formula; space group; case; method; remark; result
Ag3Br5; C2/m, No. 12; -; GFN1-xTB (tight binding); -; atomic volume 28.2 Å³/atom
ordered Ba0.5Sr0.5MgBi2(100); I4mm, No. 107; d_slab = 9.3 Å; DFT-r2SCAN; -; surface energy per unit area 0.57 J/m2
Rb2KAs; P63/mmc, No. 194; phosphorus on the arsenic site (PAs), 1 out of 8; r²SCAN+SOC; -; substitution energy 0.49 eV
RbCl2; I4/mmm; (100) surface, 11.2 Å film; DFT (LDA); -; CBM depth below vacuum 3.62 eV
USb2; P4/nmm, No. 129; phosphorus on the antimony site (PSb) (5-fold site), 1 out of 16; TASK; doubtful: the result may have an error that comes from the set-up or the analysis; M_tot per cell 0.144 μB
PtAgBi2; P-3m1, No. 164; antimony on the bismuth site (SbBi), 1 out of 18; HSE12s; -; density of states N(E) averaged over approximately EF ± 0.4 eV 0.306 states/eV per atom
ordered Mg0.5Hg0.5Se; I-42d, No. 122; silver on the magnesium site (AgMg), 1 out of 10; AM05; -; "calculated largest eigenvalue gap in the neighborhood of the Fermi level 0.583 eV; calculated energy separation between the highest filled and lowest empty states 0.000 eV"
TiAl3; -; (111) film, thickness ≈ 11 Å, Ir substituted for the outermost Al; DFT-PBEsol; -; WF 4.45 eV
ordered AlP0.25As0.375Sb0.375; Cm, No. 8; -; r²SCAN+D3(BJ)-ATM; -; "calculated largest eigenvalue gap in the neighborhood of the Fermi level 1.115 eV; calculated energy separation between the highest filled and lowest empty states 1.115 eV"
Ir4AlIn2Sn3; P2/m, No. 10; -; HISS; -; calculated Eg 0.00 eV
SrPtCuAs2(100); P4/nmm, No. 129; d_slab = 6.5 Å; N12; doubtful: it includes the strain energy of another functional's geometry; surface energy per unit area 0.82 J/m2
Y3Cu7Zn2; C2/m, No. 12; zirconium on the yttrium site (ZrY) (16-fold site), 1 out of 9; vdW-DF3-opt1; doubtful: it includes the strain energy of another functional's geometry; substitution energy 0.45 eV